{"compound": "Ag2SnBiTe4", "space_group": "P2/m", "system": "W_Bi, substitution level 1/4", "method": "HSE", "remark": "doubtful: a missing or small moment may come from starting with too little spin, or none", "density of states N(E) averaged over approximately EF ± 0.4 eV [states/eV per atom]": 0.232}
{"compound": "Ti2WRu", "space_group": "P4/mmm", "method": "HSE", "density of states N(E) averaged over approximately EF ± 0.4 eV [states/eV per atom]": 0.666}
{"compound": "δ-Al3Ni2", "space_group": "P-3m1", "method": "PBEsol+SOC", "density of states N(E) averaged over approximately EF ± 0.4 eV [states/eV per atom]": 0.298}
{"compound": "In4Al2N5As", "space_group": "Cm", "system": "neutral N vacancy (next to 4 In), 36-atom cell", "method": "DFT-LDA", "density of states N(E) averaged over approximately EF ± 0.4 eV [states/eV per atom]": 0.160}
{"compound": "InGa3B2As6", "space_group": "Pm", "system": "Ge_As (site 3 of 6), substitution level 1/12", "method": "GAM", "density of states N(E) averaged over approximately EF ± 0.4 eV [states/eV per atom]": 0.167}
{"compound": "Al5N4As", "space_group": "Cm", "system": "O_N (site 1 of 2), substitution level 1/12", "method": "GGA-PBEsol", "density of states N(E) averaged over approximately EF ± 0.4 eV [states/eV per atom]": 0.063}
{"compound": "InSnGaTe3", "space_group": "Fmm2", "method": "HSE", "density of states N(E) averaged over approximately EF ± 0.4 eV [states/eV per atom]": 0.361}
{"compound": "Ta2TiSi3C6", "space_group": "P3m1", "method": "SG4", "density of states N(E) averaged over approximately EF ± 0.4 eV [states/eV per atom]": 0.307}
{"compound": "Ba6O5F", "space_group": "C2/m", "method": "HSE", "density of states N(E) averaged over approximately EF ± 0.4 eV [states/eV per atom]": 0.170}
{"compound": "In9GaSn2", "space_group": "P4/mmm", "system": "neutral Sn vacancy, 24-atom cell", "method": "GGA-PBEsol", "density of states N(E) averaged over approximately EF ± 0.4 eV [states/eV per atom]": 0.490}
{"compound": "NiAuSn4", "space_group": "P2_1/c", "method": "rev-vdW-DF2", "density of states N(E) averaged over approximately EF ± 0.4 eV [states/eV per atom]": 0.434}
{"compound": "V2W3N5", "space_group": "P-6m2", "system": "neutral antisite vanadium on the W sublattice (site 2 of 2), cell size N_atoms = 40", "method": "DFT-LDA", "density of states N(E) averaged over approximately EF ± 0.4 eV [states/eV per atom]": 0.422}
{"compound": "CrRh6Ga", "space_group": "P4/mmm", "system": "neutral V_Ga, cell size N_atoms = 32", "method": "r²SCAN", "density of states N(E) averaged over approximately EF ± 0.4 eV [states/eV per atom]": 1.002, "spin polarization around the Fermi energy [%]": 20.95, "net spin magnetic moment per cell [μ_B]": 4.931, "largest local spin magnetic moment μ_spin [μ_B]": 2.571}
{"compound": "Mo2VSe6", "space_group": "Cm", "method": "rev-vdW-DF2", "density of states N(E) averaged over approximately EF ± 0.4 eV [states/eV per atom]": 0.428}
{"compound": "Ag10In3SnSb2", "space_group": "Pm", "method": "r²SCAN+D3(BJ)-ATM", "density of states N(E) averaged over approximately EF ± 0.4 eV [states/eV per atom]": 0.300}
{"compound": "Y2Sc3", "space_group": "I4/mmm", "system": "Ta_Sc (next to 8 Sc and 4 Y), substitution level 1/15", "method": "GGA-PBEsol", "density of states N(E) averaged over approximately EF ± 0.4 eV [states/eV per atom]": 1.649}
{"compound": "Mg3Y3AgCuZn", "space_group": "P-6", "method": "r²SCAN+D3(BJ)-ATM", "density of states N(E) averaged over approximately EF ± 0.4 eV [states/eV per atom]": 0.779}
{"compound": "LiCu2GaS4", "space_group": "Fmm2", "method": "GGA-PBEsol", "density of states N(E) averaged over approximately EF ± 0.4 eV [states/eV per atom]": 0.666}
{"compound": "Zn15In", "space_group": "P-6m2", "system": "Au_Zn (site 3 of 5), substitution level 1/45", "method": "r²SCAN+SOC", "density of states N(E) averaged over approximately EF ± 0.4 eV [states/eV per atom]": 0.197}
{"compound": "Sr2Pt3AuAs4", "space_group": "P-4m2", "system": "neutral Sr_Au, cell size N_atoms = 40", "method": "r²SCAN", "density of states N(E) averaged over approximately EF ± 0.4 eV [states/eV per atom]": 0.336}
{"compound": "Ca2GaAl2", "space_group": "C2/m", "system": "Li substituting for Ga, 1 in 6", "method": "rMS-RPBEl", "density of states N(E) averaged over approximately EF ± 0.4 eV [states/eV per atom]": 0.490}
{"compound": "Mg2Rh", "space_group": "I4/mmm", "system": "neutral V_Rh, cell size N_atoms = 27", "method": "DFT-LDA", "density of states N(E) averaged over approximately EF ± 0.4 eV [states/eV per atom]": 0.364}
{"compound": "BaPd2P4", "space_group": "I4/mmm", "system": "S_P, substitution level 1/16", "method": "r²SCAN+D3(BJ)", "density of states N(E) averaged over approximately EF ± 0.4 eV [states/eV per atom]": 0.249}
{"compound": "Ta3Si5C8", "space_group": "Pm", "system": "In_Si (site 3 of 5), substitution level 1/10", "method": "r²SCAN+SOC", "density of states N(E) averaged over approximately EF ± 0.4 eV [states/eV per atom]": 0.324}
{"compound": "Ti12ZnGa3", "space_group": "P4/mmm", "system": "neutral V_Ti (site 2 of 5), cell size N_atoms = 32", "method": "HSE", "density of states N(E) averaged over approximately EF ± 0.4 eV [states/eV per atom]": 0.746}
{"compound": "ScPt6Al", "space_group": "P4/mmm", "method": "r²SCAN+SOC", "density of states N(E) averaged over approximately EF ± 0.4 eV [states/eV per atom]": 0.550}
{"compound": "TaSi7C8", "space_group": "Cm", "system": "neutral Si-on-C antisite (site 2 of 8), 32-atom cell", "method": "HSEsol", "density of states N(E) averaged over approximately EF ± 0.4 eV [states/eV per atom]": 0.060}
{"compound": "Ba2Au4AgSi3", "space_group": "C222", "system": "As_Si (5-fold site), substitution level 1/9", "method": "GGA-PBEsol", "density of states N(E) averaged over approximately EF ± 0.4 eV [states/eV per atom]": 0.377}
{"compound": "CsCl-type ruthenium monosilicide", "system": "Pt_Si, substitution level 1/16", "method": "GGA-PBEsol", "density of states N(E) averaged over approximately EF ± 0.4 eV [states/eV per atom]": 0.262}
{"compound": "OsRuRh8", "space_group": "P2/m", "method": "HSE", "density of states N(E) averaged over approximately EF ± 0.4 eV [states/eV per atom]": 0.857, "Hill-averaged shear modulus GH [GPa]": 191.3, "modulus of elasticity (Hill average) [GPa]": 476.9, "highest Gamma-point phonon wavenumber of the calculated cell [cm⁻¹]": 239.5, "ν_VRH": 0.246, "polycrystalline longitudinal sound velocity [km s⁻¹]": 6.436}
{"compound": "Ti4AuInN2", "space_group": "P-6m2", "system": "Sn substituting for In, 1 in 4", "method": "GGA-PBEsol", "density of states N(E) averaged over approximately EF ± 0.4 eV [states/eV per atom]": 0.533}
{"compound": "TiNbAu", "space_group": "P4/nmm", "system": "neutral Au-on-Ti antisite, 24-atom cell", "method": "r²SCAN+SOC", "density of states N(E) averaged over approximately EF ± 0.4 eV [states/eV per atom]": 0.835}